Crystal & System & Functional & Remark & out-of-plane polar shift between the cation and anion sublattices at cation layer 13 [Å] & out-of-plane polar shift between the cation and anion sublattices at cation layer 14 [Å] & out-of-plane polar shift between the cation and anion sublattices at cation layer 15 [Å] & out-of-plane polar shift between the cation and anion sublattices at cation layer 16 [Å] \\
\hline
ferroelectric t-PbTiO$_{3}$(001) (P4mm) between (001)-oriented gold plates with no voltage across them & TiO$_{2}$-terminated bottom, PbO-terminated top, 16 cation monolayers, fcc Au electrodes strained to match the film, abrupt single-domain supercell, polarization pointing toward the top electrode, plane 1 at the interface the polarization points away from & r2SCAN+rVV10 & not checked against measurements; the electrode is strained by up to 5.7% & 0.28 & 0.37 & 0.28 & 0.40 \\